Calculated properties

Formula & Case & Theory & Energy of mixing from SrBi2O4 and BaBi2O4 as such sheets [meV/atom] \\
\hline
ordered Ba$_{0.5}$Sr$_{0.5}$Bi$_2$O$_4$ & ultrathin sheet & SevenNet-l3i5 (machine-learned potential) & 3.629 \\